Computed values

When the (111) surface of Zr2Ir6B in Fm-3m (4.6 Å film) is calculated with HSE, the DOS within ~0.2 eV of EF is 0.288 states/eV per atom. We ran r²SCAN on Ca5H5BrCl9 in P1 (far pair) (remark: doubtful: it includes the strain energy of another functional's geometry) and found that its binding energy Eb of the defect pair (negative for attraction) is -0.001 eV.